DFT results

Formula & Symmetry & System & Theory & Remark & Result \\
\hline
Ta2NbAl9 & Fmmm & +0.8% uniaxial strain along [001] & PBE & - & D(E) averaged from about 0.4 eV below to about 0.4 eV above E$_{F}$ 0.183 states/eV per atom; strain-induced change in total energy 0.876 meV per atom; uniaxial normal stress (compression negative) 2.264 GPa \\
PtSb4 & Ccce & - & revTPSS & - & D(E) averaged from about 0.4 eV below to about 0.4 eV above E$_{F}$ 0.550 states/eV per atom \\
La$_{2}$CoO$_{4}$ & No. 64 & started as Cmc21 & PBEsol & doubtful & D(E) averaged from about 0.4 eV below to about 0.4 eV above E$_{F}$ 0.300 states/eV per atom; spin polarization near E$_{F}$ -52.54 % \\
C14 HfAl2 & P63/mmc & +3% biaxial strain in the (0001) plane, other dimensions held & r2SCAN & doubtful: the average over energy may be far from the value at the Fermi level itself, and can even change the other way & D(E) averaged from about 0.4 eV below to about 0.4 eV above E$_{F}$ 0.359 states/eV per atom \\
Ag$_{7}$CuNi$_{4}$Sn$_{4}$ & No. 6 & - & LDA & - & D(E) averaged from about 0.4 eV below to about 0.4 eV above E$_{F}$ 0.446 states/eV per atom \\
Hf$_{3}$Nb$_{3}$Al$_{2}$C$_{4}$ & No. 156 & - & PBEsol & - & D(E) averaged from about 0.4 eV below to about 0.4 eV above E$_{F}$ 0.329 states/eV per atom \\
IrSe$_{2}$ (iridium diselenide) & No. 205 & - & PBE & - & D(E) averaged from about 0.4 eV below to about 0.4 eV above E$_{F}$ 0.698 states/eV per atom \\
Ta$_{5}$NbC$_{6}$ & No. 164 & - & WC & - & D(E) averaged from about 0.4 eV below to about 0.4 eV above E$_{F}$ 0.329 states/eV per atom \\
TiZnTe4 & P2/m & - & r2SCAN+rVV10 & - & D(E) averaged from about 0.4 eV below to about 0.4 eV above E$_{F}$ 0.438 states/eV per atom \\
NaLiNbO$_{2}$ & No. 8 & on the lattice of NaLiVO2 & PBE & - & D(E) averaged from about 0.4 eV below to about 0.4 eV above E$_{F}$ 0.346 states/eV per atom \\
Sn$_{3}$SiGe$_{2}$N$_{6}$ & No. 12 & - & PBEsol & - & D(E) averaged from about 0.4 eV below to about 0.4 eV above E$_{F}$ 0.120 states/eV per atom \\
Co4S5F3 & Imm2 & - & PBEsol & - & D(E) averaged from about 0.4 eV below to about 0.4 eV above E$_{F}$ 0.676 states/eV per atom; spin polarization near E$_{F}$ 2.16 %; largest local spin magnetic moment μ$_{spin}$ 1.425 μB \\
CrMnB$_{4}$ & No. 47 & - & r2SCAN & not the ground state & D(E) averaged from about 0.4 eV below to about 0.4 eV above E$_{F}$ 0.345 states/eV per atom; spin polarization near E$_{F}$ 10.06 %; largest local spin magnetic moment μ$_{spin}$ 2.123 μB \\
Mn$_{2}$CoNi & No. 47 & -1% biaxial strain in the (001) plane & LDA & - & D(E) averaged from about 0.4 eV below to about 0.4 eV above E$_{F}$ 1.325 states/eV per atom; largest local spin magnetic moment μ$_{spin}$ 1.869 μB \\
WTi$_{2}$VO$_{8}$ & No. 6 & - & LDA & - & D(E) averaged from about 0.4 eV below to about 0.4 eV above E$_{F}$ 0.386 states/eV per atom; spin polarization near E$_{F}$ 35.97 %; largest local spin magnetic moment μ$_{spin}$ 1.412 μB \\
AgAu$_{6}$Sn$_{5}$ & No. 156 & - & LDA & - & D(E) averaged from about 0.4 eV below to about 0.4 eV above E$_{F}$ 0.397 states/eV per atom \\
orthorhombic Mo2 Re1 S8 W1 & Pmm2 & +1.5% [001] uniaxial strain, lateral dimensions fixed & PBE+D3(BJ) & - & D(E) averaged from about 0.4 eV below to about 0.4 eV above E$_{F}$ 0.235 states/eV per atom; strain-induced change in total energy 2.189 meV per atom; uniaxial normal stress (compression negative) 2.795 GPa \\
Sn$_{4}$C$_{9}$Si$_{3}$ & No. 156 & - & LDA & - & D(E) averaged from about 0.4 eV below to about 0.4 eV above E$_{F}$ 0.158 states/eV per atom \\
Cd$_{6}$S$_{3}$Se$_{2}$Te & No. 123 & at 8 GPa & r2SCAN & doubtful & D(E) averaged from about 0.4 eV below to about 0.4 eV above E$_{F}$ 0.079 states/eV per atom \\
Au$_{5}$Cu$_{3}$Sn$_{8}$ & No. 12 & +1.5% biaxial strain in the (001) plane & PBE & - & D(E) averaged from about 0.4 eV below to about 0.4 eV above E$_{F}$ 0.372 states/eV per atom; strain-induced change in total energy 3.007 meV per atom; average in-plane stress (tensile positive) 1.369 GPa \\
Fe$_{5}$Co$_{6}$Pt & No. 47 & - & LDA & - & D(E) averaged from about 0.4 eV below to about 0.4 eV above E$_{F}$ 1.052 states/eV per atom; spin polarization near E$_{F}$ -36.74 %; largest local spin magnetic moment μ$_{spin}$ 2.588 μB \\
Ti$_{3}$C$_{2}$Ge MAX phase & - & at 1.5 GPa & r2SCAN+D3(BJ) & - & D(E) averaged from about 0.4 eV below to about 0.4 eV above E$_{F}$ 0.296 states/eV per atom \\
Ti$_{4}$W$_{3}$IrSi$_{8}$ & No. 6 & at 12 GPa & LDA & - & D(E) averaged from about 0.4 eV below to about 0.4 eV above E$_{F}$ 0.585 states/eV per atom \\
W$_{6}$MoN$_{7}$ & No. 187 & +2% biaxial strain in the (11-20) plane & r2SCAN & - & D(E) averaged from about 0.4 eV below to about 0.4 eV above E$_{F}$ 0.525 states/eV per atom; strain-induced change in total energy 19.09 meV per atom; average in-plane stress (tensile positive) 14.62 GPa \\
HfVSe$_{4}$ & No. 7 & - & LDA & - & D(E) averaged from about 0.4 eV below to about 0.4 eV above E$_{F}$ 0.480 states/eV per atom; spin polarization near E$_{F}$ 60.91 %; largest local spin magnetic moment μ$_{spin}$ 1.137 μB \\
HfNb$_{7}$N$_{8}$ & No. 65 & - & PBEsol & - & D(E) averaged from about 0.4 eV below to about 0.4 eV above E$_{F}$ 0.435 states/eV per atom \\
Co$_{3}$Pt$_{2}$Si$_{10}$ & No. 12 & - & LDA & - & D(E) averaged from about 0.4 eV below to about 0.4 eV above E$_{F}$ 0.230 states/eV per atom \\
PbSiGe$_{2}$ & No. 156 & - & r2SCAN+rVV10 & - & D(E) averaged from about 0.4 eV below to about 0.4 eV above E$_{F}$ 0.141 states/eV per atom \\
Hf$_{3}$Ta$_{3}$Al$_{6}$C$_{10}$ & No. 156 & at 10 GPa & PBEsol & - & D(E) averaged from about 0.4 eV below to about 0.4 eV above E$_{F}$ 0.187 states/eV per atom \\
Ni$_{3}$C (nickel carbide) & No. 62 & +1.2% uniaxial strain along [001] & r2SCAN & - & D(E) averaged from about 0.4 eV below to about 0.4 eV above E$_{F}$ 0.647 states/eV per atom; strain-induced change in total energy 0.848 meV per atom; uniaxial normal stress (compression negative) 2.603 GPa \\
Lu$_{2}$ScGa$_{9}$ & No. 164 & - & PBE & - & D(E) averaged from about 0.4 eV below to about 0.4 eV above E$_{F}$ 0.373 states/eV per atom \\
Sn$_{5}$SbAs$_{6}$ & No. 8 & -0.5% biaxial strain in the (100) plane & vdW-DF-cx & - & D(E) averaged from about 0.4 eV below to about 0.4 eV above E$_{F}$ 0.398 states/eV per atom \\